DFT results

Task: estimate the mBEEF result for intermetallic HfTiMoPt (I4/mmm).
Answer: D(E) averaged from about 0.4 eV below to about 0.4 eV above E_F 0.639 states/eV per atom and formation energy referenced to the P4/mmm phases of Hf2MoPt and Ti2MoPt 19.46 meV/atom

Q: What does AM05 give for disilicon carbide (Si2C) (I-4m2) (lattice fixed to that of Ge2C) (remark: doubtful: the gap is so narrow that the bands may be crossed or inverted)?
A: The calculated smallest valence-to-conduction band gap at the same k-point is 0.237 eV.

Q: What does PBEsol+SOC give for NiPtCu8 (P2/m)?
A: The D(E) averaged from about 0.2 eV below to about 0.2 eV above E_F is 0.409 states/eV per atom.

Q: What does rVV10 give for intermetallic CoPt4 (I4/m)?
A: The calculated energy gap is 0.00 eV.